r²SCAN run on amorphous InGaZnO4, N substituting for O, site-averaged, EF at the VBM, chemical potentials referenced to molecular N2 and O2 (remark: the same calculation in HSE06 failed its lab check; a learned potential made the glass) finished: formation energy for q = +1 = 3.85 eV, formation energy for q = 0 = 4.57 eV, formation energy for q = -1 = 5.48 eV